Calculated properties

r2SCAN predicts that an O atom (of a hydroxyl; neighbours Ga at 1.92 Å (which has 4 O), Zn at 1.96 Å (4 O), Zn at 2.39 Å (5 O); H at 0.974 Å; 0.97 Å from the defect) at interstitial H (charge +1; as a hydroxyl; nearest metals Zn at 2.3 Å, Ga at 2.4 Å, Zn at 2.8 Å, Zn at 2.9 Å and Zn at 3.1 Å) in amorphous InGaZnO4 with a low mass density of 5.53 g cm⁻³ (remark: such values missed their lab check; a learned potential made the glass; the sign means little, as η is near 1) has a NQCC C_Q for ¹⁷O of -6.25 MHz and an electric field gradient asymmetry parameter of 0.89.

HSE06 ΔSCF on r2SCAN+rVV10 geometries gives a Hf atom (in Br3Hf; bonded to 3 Br, and to Si of the surface) of the adsorbed product of the step Si-H* + HfBr4 → Si-HfBr3* + HBr on hydrogen-passivated Si(100)-2×1 surface with a single H on every dimer atom (at a coverage of 0.85/nm²) (remark: its lab check passed, but had no case like this; its calibration, in a metal, may not carry over; the product may have lower forms; less sure, as electrons probably drifted into a level that the hole pulls down; less sure for a transition metal in a compound) a Hf 4f7/2 core ionization energy (relative to the vacuum level of the surface with no adsorbate, calibrated using one experimental peak) of 21.58 eV.

HSE06 ΔSCF on r2SCAN+rVV10 geometries predicts that a surface O atom (bonded to Si, and to Si of the adsorbate; 0.3 Å below the adsorbate-free surface's top heavy atom; one of 2 alike) beside the adsorbed product of the step O-H* + O-Si(OEt)3* → (O)2Si(OEt)2* + EtOH (earlier: Si(OEt)4 binds at O-H and loses OEt as EtOH) on amorphous SiO2 bearing 4.1 OH groups per square nanometer (at a coverage of 0.69/nm²) (remark: its lab check passed, but had no case like this; one small patch, and a learned potential made the glass; the surface is metastable, as it has a lower form; the product may have lower forms) has an O 1s core ionization energy (relative to the vacuum level of the surface with no adsorbate, calibrated using one experimental peak) of 538.26 eV and a binding energy offset of the oxygen 1s photoemission peak from the substrate's own peak of 0.09 eV.

rev-vdW-DF2 predicts that Mo(CH3C(CH2)(CH3)N) adsorbed on Mo/N-terminated β-Mo2N(001) (remark: this method missed its lab check) has an E_f (vs. Mo(s), CH4(g), NH3(g), H2(g)) of 3.59 eV.

rev-vdW-DF2 gives Mo(C6H6)2 adsorbed on O-precovered Mo(110) with 9.1 O atoms per nm² (surface cell area 1.75 nm²) a nearest surface Mo distance from adsorbate C of 2.32 Å, a maximum Mo-C bond length within the adsorbate of 2.34 Å and a d_max(C-C) within the adsorbate of 1.49 Å.

r2SCAN+rVV10 predicts that the 10-cation-layer rutile (P42/mnm) TiO2(001) slab in vacuum (pristine surface) (remark: the same calculation in HSE06 missed its lab check; the k-mesh can miss a band edge) has an ionization energy from the bulk VBM averaged over both surfaces of 5.96 eV.

PBEsol gives the band of the symmetric Ru-N stretch of NH2 bonded to two Ru (mixed with the skeletal bend at Ru bonded to N and 9 Ru; one mode per cell) at the reacting site after the step NH3 → NH2* + H* (NH3 dissociates at a bond to H) on clean (0001) surface of ruthenium (cell area 1.0 nm²) (remark: not checked against measurements; the product may have lower forms) an integrated IR absorption intensity per cell, polarised along the surface normal of 0.3 km/mol.

r2SCAN predicts that Zn-site-doped ZnO (P63mc, [Al]/([Al]+[Zn]) = 6.25%, N_Al = 2.6×10²¹ cm⁻³) (without spin-orbit coupling, periodic arrangement of neutral dopant atoms, undoped bulk r2SCAN cell dimensions) (remark: the same calculation in HSE06 missed its lab check) has a calculated shift in bandgap energy from the undoped to the doped crystal (host-like band edges) of -0.078 eV.

optB88-vdW//rev-vdW-DF2 gives decomposition of adsorbed CH2C to adsorbed CH2 and adsorbed atomic carbon on Al-terminated Al3Ti(110) (remark: not checked against measurements) a reaction energy for separately adsorbed reactants and products of 0.58 eV.

r2SCAN predicts that Si on Al's site in α-Al2O3 (R-3c) has an unpaired electron number in the q = +1 state of 0.0, an unpaired electron number in the q = 0 state of 1 and an unpaired electron number in the q = -1 state of 0.0.

RPBE//r2SCAN+rVV10 gives the reaction Ru(dmbd)(CO)3 → Ru(dmbd)(CO)2* + CO* (dissociative adsorption; dmbd = 2,3-dimethylbutadiene) on bare TiN film surface, (100) orientation (1.16 nm² surface cell) (remark: r2SCAN+rVV10 missed its lab check on barriers; a further reaction gives a lower product) a reverse activation energy of 0.02 eV.

HSE06 on r2SCAN geometries predicts that a Zn atom (bonded to 5 O; 3.86 Å from the defect) at an O vacancy (charge 0; the missing O was bonded to 3 In and 1 Ga; nearest metals In at 1.7 Å, Ga at 1.7 Å, In at 2.6 Å, In at 2.8 Å and In at 3.5 Å) in amorphous In-Ga-Zn oxide (In:Ga:Zn = 3:1:1) (remark: such values missed their lab check; a learned potential made the glass) has a ⁶⁷Zn quadrupolar coupling constant C_Q of -25.6 MHz.

rev-vdW-DF2 predicts that the reaction SiCH2CHCH2* → CH2CHCH2* + Si* on Si-terminated PtSi(011) (axes b < a < c) (remark: this method missed its lab check) has an activation barrier relative to the adsorbed reactant of 0.70 eV.

r2SCAN gives N on O's site in amorphous In-Ga-Zn oxide (In:Ga:Zn = 5:1:3) (at an O site originally bonded to Zn at 1.91 Å, Zn at 1.99 Å, In at 2.25 Å) (remark: a learned potential made the glass; not checked against measurements, and a related check on crystals missed; a single hole may be bound too weakly; one site in one model) an effective U parameter (correlation energy) of -0.13 eV.

PBE0-D3(BJ)//ωB97X-D3(BJ) gives the gas-phase ion-pair formation e⁻ + WF5(NEt2) → WF4(NEt2)⁺ + F⁻ + e⁻ (remark: not checked against measurements) a thermochemical reaction threshold ΔE(0 K) of 8.67 eV.

HSE06 predicts that Mo5Ge3C (P63/mcm) (after r2SCAN structural relaxation) has a ρλ along the a axis at constant λ of 31.2 ×10⁻¹⁶ Ω m², a product of bulk resistivity and electron mean free path for current along c, with constant mean free path of 8.47 ×10⁻¹⁶ Ω m² and a resistivity-mean free path product ρλ in the constant-λ approximation (from the orientationally averaged conductivity) of 16.5 ×10⁻¹⁶ Ω m².

ωB97X-D3(BJ) gives the transition state for protolytic elimination of HCl from NbCl5 + (CH3)2NNH2 to form Nb(CH3N(CH3)NH)Cl4 in the gas phase (singlet pathway) a Nb-Cl distance (breaking bond) of 2.74 Å, a Mayer bond order of the breaking Nb–Cl bond of 0.52, a H-N distance (breaking bond) of 1.35 Å, a Mayer bond order of the breaking H–N bond of 0.29, a r(Nb–N) for the bond being formed of 2.11 Å and a MBO of the forming Nb–N bond of 1.16.

r2SCAN+rVV10 gives wurtzite Al0.75Sc0.25N doped with 8.33% Y on the cation sites ((0001) film, equibiaxial strain 0%, one SQS realization, cell contents Al32Sc12Y4N48) (remark: this method missed its lab check) a piezoelectric coupling coefficient kt^2 of 17.6 %.

In experiments on WCl5 (C2/m), the formation enthalpy is -513 kJ/mol (NbCl5 type). rev-vdW-DF2 gives tungsten pentachloride (C2/m) (remark: not checked against measurements; open d shells are described poorly without a U) a formation enthalpy of -1.01 eV per atom.

r2SCAN+rVV10 gives epitaxial Ni strained to the in-plane lattice of Au(110) (3 ML film) (remark: two layers have merged into one denser, buckled layer) an E_vac − EF of 4.80 eV, a min. distance, first deposited layer to substrate gold atoms of 2.56 Å, a mean Bader charge per first-layer atom of 0.18 e, a magnitude of the Hirshfeld spin moment per top-layer atom of 0.93 μB and a d-band center (εd) of the topmost layer relative to EF of -1.64 eV.

HSE06 on r2SCAN geometries predicts that an H atom (neighbours Ga at 1.69 Å (which has 3 O), Zn at 1.75 Å (3 O); nearest O at 2.65 and 2.75 Å) at an O vacancy holding one H (charge 0; as H on metal; the missing O was bonded to 1 Ga and 2 Zn; nearest metals Ga at 1.8 Å, Zn at 1.9 Å, Zn at 2.1 Å, Zn at 3.0 Å and Ga at 3.4 Å) in amorphous Ga-Zn-O with Ga:Zn = 1:2 (remark: a learned potential made the glass; this form is never the stable one in HSE06) has an integrated s spin density within the atom's PAW sphere of 0.000 electrons.

PBE0-D3(BJ) on r2SCAN+rVV10 geometries gives the reaction Si-C + H2O → Si-OH + H-C of one molecule with one Si-C bond in hydrogenated amorphous SiCN with 21 atomic percent hydrogen (simulated as Si46N32C26H28) (attack on Si bonded to 2 N and 2 C, cleaving one 1.92 Å bond to C that carries 1 H and 3 Si, at 84°, 111° and 113° to that bond, site chosen for low TS energy) (remark: the same calculation in r2SCAN+rVV10 missed its lab check on reaction energies; the glass is a bond-switching model; this glass's gap and easiest reactions may be those of defects; counted from a lower form of the glass) an energy of the product minus that of the free molecule plus the empty glass of -1.72 eV.

r2SCAN gives an extra Ga atom in amorphous SiO2 of ordinary density, built by bond switching (charge +2, mean over cells' lowest sites) (remark: this method missed its lab check; the glass is a bond-switching model) a distance from Ga to its nearest neighbor of 1.98 Å.

HSE06 on r2SCAN+rVV10 geometries predicts that a substrate-free HfO2 film 8 cation layers thick, cut parallel to the (001) plane of the non-polar Pbcn crystal (indices defined for lattice constants 4.9, 5.7, 5.2 Å, nothing adsorbed) (remark: not checked against measurements) has a specific surface energy (mean of both faces) of 1.65 J/m^2, an excess energy over the monoclinic bulk crystal (space group P21/c) of 424.9 meV per cation, a parent-crystal ΔE vs. bulk monoclinic (P21/c) of 65.5 meV per cation and an absolute vacuum-level difference between the two surfaces of 0.00 eV.

r2SCAN ΔSCF predicts that an O atom (neighbours Ga at 1.92 Å (which has 4 O), Ga at 1.99 Å (5 O), Ga at 2.02 Å (5 O); 2.51 Å from the defect) at interstitial H (charge -1; as H on metal; nearest metals Ga at 1.7 Å, Ga at 1.8 Å, Ga at 2.6 Å, Ga at 3.2 Å and Ga at 3.4 Å) in amorphous-phase Ga2O3 (remark: not checked against measurements; a learned potential made the glass; usually not the lowest form at this charge; without the cell's charged background, about 0.2 eV higher per unit of positive charge) has a ΔEB(O 1s) with respect to the pristine-film O average of -1.41 eV.

HSE06 (relaxed in HSE06) gives interstitial H in amorphous In-Ga-Zn oxide (In:Ga:Zn = 1:2:1) (171-atom sample no. 1) (remark: a learned potential made the glass; not checked against measurements; the RPA puts such levels lower in energy) a (+1/-1) CTL below the CBM (minimum-energy site for each charge, hydridic H only at -1) of -0.60 eV and a defect level +1/-1 below EC (positive = below the CBM), with each charge state at its minimum-energy site of -0.51 eV.

B3LYP-D4/C-PCM gives the first transition state in the aqueous cleavage of the Si-H bond of Si(SiH3)2F-H (a cluster model of silicon) by OH⁻ (3 further explicit waters, etchant at 1 mol/L, associative path; at this point: Si-O forms and 2 H transfers) a silicon–hydrogen separation along the bond to the leaving group of 1.480 Å, an unsigned wavenumber of the imaginary mode of 665 1/cm, a bond-forming Si–O distance of 2.507 Å and a bond angle between the attacking and departing groups of 75 degrees.

ωB97M-V//ωB97X-D3(BJ) gives the gas-phase dissociation NiF(dmamp)⁻ → Ni(dmamp) + F⁻ (dmamp: 1-dimethylamino-2-methyl-2-propoxo) (remark: not checked against measurements) a ΔE_diss(0 K) of 2.78 eV.

PBEsol ΔSCF on HSE06 geometries predicts that an O atom (bonded to 3 Al at 1.73 to 1.89 Å; 1.8 Å from the defect's centre; 3.1 Å into the amorphous Al2O3 from the interface) at an O vacancy (charge +2; 1.9 Å into the amorphous Al2O3 from the interface) in a stack of amorphous Al2O3 with an amorphous HfO2 overlayer (remark: atoms' shifts narrowly missed their lab check; one small model of the interface; includes a wider rearrangement of the stack) has a defect-induced shift in the O 1s binding energy of the same atom of 0.88 eV, an initial-state contribution to the O 1s core-level shift relative to the same atom without the defect of 1.13 eV and a core-hole screening contribution to the O 1s shift with respect to the same atom in the absence of the defect of -0.25 eV.

r2SCAN+rVV10 gives wurtzite GaN with Sc on 8.33% of the cation sites ((0001) film at +1% biaxial strain, one quasi-random Ga44Sc4N48 cell, uniform polarization reversal through the layered hexagonal structure) an average volume per cation in the transition-state structure of 22.30 Å3, a c/a ratio in the transition-state geometry of 1.517 and a calculated band gap (at the transition state) of 2.28 eV.

ωB97X-D3(BJ) predicts that gaseous Hf(NMe2)(OH)3 (name: (dimethylamido)trihydroxohafnium) has a distance between Hf and N of 2.036 Å, a hafnium–oxygen distance (centre to ligand) of 1.941 Å, a smallest N–Hf–O bond angle of 106 degrees, a largest ∠N–Hf–O of 110 degrees, a smallest O–Hf–O bond angle of 109 degrees and a maximum O-Hf-O angle of 115 degrees.

r2SCAN+rVV10//rev-vdW-DF2 gives Si2 adsorbed on Al/Rh-terminated RhAl(110) (remark: the same calculation in rev-vdW-DF2 missed its lab check; an adsorbate's atoms are at most weakly bonded to each other) an E_form using SiH4 gas and H2 gas as references of -0.72 eV.